DFT results

optB88-vdW//rev-vdW-DF2 gives F-precovered Mo(110) (10.7 F per nm²) with adsorbed HCHO (cell cross-section 1.12 nm^2) (remark: the same calculation in rev-vdW-DF2 missed its lab check on clean surfaces; the layer rearranges into a higher form than its reference, and a lower one may exist; the layer has a lower arrangement that the search missed) an adsorption energy (negative if bound) of -1.98 eV and a change in adsorption energy from the clean surface (positive if weaker) of 0.35 eV.